Simulation summary

At the PBEsol level, GaIn (No. 166) shows a mean atomic volume of 21.9 Å^3/atom.